{"compound": "Ga2O4Sn", "space_group": "No. 40", "method": "PBEsol, averaged at 300 K", "mean hole mass [mₑ]": 2.75}
{"compound": "Mg5CdTe2O12", "space_group": "P1", "method": "r²SCAN, averaged at 300 K", "mean hole mass [mₑ]": 4.68}
{"compound": "silver bismuth tetraiodide (AgBiI4)", "space_group": "No. 10", "method": "r²SCAN+D4, averaged at 300 K", "mean hole mass [mₑ]": 1.46}
{"compound": "tetragonal double perovskite AgAuCl6Cs2", "method": "r²SCAN, averaged at 300 K", "mean hole mass [mₑ]": 0.638}
{"compound": "HfO6Sb2", "space_group": "No. 143", "method": "r²SCAN+rVV10, averaged at 300 K", "mean hole mass [mₑ]": 0.63}
{"compound": "Nb3O10Pb2Tl", "space_group": "No. 26", "method": "r²SCAN, averaged at 300 K", "mean hole mass [mₑ]": 0.85}
{"compound": "HgBr2", "space_group": "P-3m1", "method": "r²SCAN+D4, averaged at 300 K", "mean hole mass [mₑ]": 1.25}
{"compound": "Ge3(BO3)2", "space_group": "R-3c", "method": "r²SCAN+rVV10, averaged at 300 K", "mean hole mass [mₑ]": 3.09}
{"compound": "SrAu2GeS4", "space_group": "I222", "method": "PBE, averaged at 300 K", "mean hole mass [mₑ]": 0.72}
{"compound": "AsIMg2", "space_group": "No. 166", "method": "r²SCAN+rVV10, averaged at 300 K", "mean hole mass [mₑ]": 1.306}
{"compound": "yttrium oxycyanamide (Y2O2(CN2))", "space_group": "No. 164", "method": "r²SCAN, averaged at 300 K", "mean hole mass [mₑ]": 3.11}
{"compound": "thorium germanate (ThGeO4)", "space_group": "No. 141", "method": "a calculation of effective masses (r²SCAN on HSE06's structure, without spin-orbit coupling)", "mean hole mass [mₑ]": 1.09, "density-of-states mass of the electrons [mₑ]": 0.58, "electron mass in the lightest direction [mₑ]": 0.38, "electron mass in the heaviest direction [mₑ]": 0.71, "electrons' distance to the next band at their edge [eV]": 1.28, "density-of-states mass of the holes [mₑ]": 6.87}
{"compound": "SbScSi2Te6", "space_group": "No. 146", "method": "r²SCAN, averaged at 300 K", "mean hole mass [mₑ]": 0.66}
{"compound": "mercury(II) bromide iodide (HgIBr)", "space_group": "No. 105", "method": "r²SCAN+D4, averaged at 300 K", "mean hole mass [mₑ]": 1.30}
{"compound": "HfSe2", "space_group": "R-3m", "method": "r²SCAN+D4, averaged at 300 K", "mean hole mass [mₑ]": 0.37}
{"compound": "rock salt scandium nitride", "method": "a calculation of effective masses (r²SCAN on HSE06's structure, without spin-orbit coupling)", "mean hole mass [mₑ]": 0.42, "density-of-states mass of the electrons [mₑ]": 0.73, "electron mass in the lightest direction [mₑ]": 0.25, "electron mass in the heaviest direction [mₑ]": 0.25, "electrons' distance to the next band at their edge [eV]": 4.85, "density-of-states mass of the holes [mₑ]": 0.97}
{"compound": "As2Cd2Sr", "space_group": "No. 164", "method": "r²SCAN+rVV10, averaged at 300 K", "mean hole mass [mₑ]": 0.36}
{"compound": "chalcopyrite cadmium germanium arsenide", "observed": "hole mass = 0.3 m_e (chalcopyrite, 300 K)", "method": "r²SCAN+D4, averaged at 300 K", "mean hole mass [mₑ]": 0.18}
{"compound": "chalcopyrite zinc silicon phosphide", "space_group": "No. 122", "observed": "hole mass = 0.4 m_e", "method": "r²SCAN+rVV10, averaged at 300 K", "mean hole mass [mₑ]": 0.46}
{"compound": "HfS5SeTi", "space_group": "No. 6", "method": "r²SCAN+rVV10, averaged at 300 K", "mean hole mass [mₑ]": 1.76}
{"compound": "Bi2Na3Y", "space_group": "No. 164", "method": "r²SCAN+rVV10, averaged at 300 K", "mean hole mass [mₑ]": 0.31}
{"compound": "zinc gallium selenide (ZnGa2Se4)", "space_group": "No. 12", "method": "a calculation of effective masses (r²SCAN on HSE06+D3's structure, without spin-orbit coupling)", "mean hole mass [mₑ]": 0.64, "density-of-states mass of the electrons [mₑ]": 1.92, "electron mass in the lightest direction [mₑ]": 0.41, "electron mass in the heaviest direction [mₑ]": 1.64, "electrons' distance to the next band at their edge [eV]": 0.08, "density-of-states mass of the holes [mₑ]": 1.78}
{"compound": "indium selenide chloride (InSeCl)", "space_group": "No. 59", "method": "r²SCAN+rVV10, averaged at 300 K", "mean hole mass [mₑ]": 0.65}
{"compound": "MgZnAs4", "space_group": "F222", "method": "r²SCAN, averaged at 300 K", "mean hole mass [mₑ]": 0.34}